Computed values

Compound	Functional	Interface energy E_int [J m⁻²]
Sb/InAlP2(001) metal-semiconductor junction	DFT-r2SCAN	0.628
Os/InGaP2(001) metal-semiconductor junction	DFT-r2SCAN	1.54
Ti2AlC/GaSb(001) metal-semiconductor junction	DFT-r2SCAN	-0.107
NbSi2/CdSe(0001) metal-semiconductor junction	DFT-r2SCAN	1.53
Sr5Si3/SiGe(001) metal-semiconductor junction	DFT-r2SCAN	-0.186
Cu on InP(001)	DFT-r2SCAN	0.922
W on ZnS(110)	DFT-r2SCAN	1.85
WSi2/Ge(110) metal-semiconductor junction	DFT-r2SCAN	1.81
Bi/CdZnTe2(001) metal-semiconductor junction	DFT-r2SCAN	0.510
Ba/Ge(111) metal-semiconductor junction	DFT-r2SCAN	-1.54
Sm/AlGaSb2(001) metal-semiconductor junction	DFT-r2SCAN	-2.65
ScAs/AlP(110) metal-semiconductor junction	DFT-r2SCAN	0.292
CaSi on GaSb(001)	DFT-r2SCAN	-0.245
Pd on GaAs(001)	DFT-r2SCAN	-1.18
CaSi2/Ge(111) metal-semiconductor junction	DFT-r2SCAN	-0.435
Sb/CdTe(001) metal-semiconductor junction	DFT-r2SCAN	0.592
LaSi on AlGaAs2(001)	DFT-r2SCAN	-0.463
Pt/AlAs(110) metal-semiconductor junction	DFT-r2SCAN	-1.78
PtGe2/SiGe(001) metal-semiconductor junction	DFT-r2SCAN	0.896
Hf on BAs(001)	DFT-r2SCAN	-0.394
Ru2Si/InAlAs2(110) metal-semiconductor junction	DFT-r2SCAN	1.16
Os on Si(001)	DFT-r2SCAN	1.03
TiSi on ZnTe(001)	DFT-r2SCAN	0.919
Ho on In2AsP(001)	DFT-r2SCAN	-3.27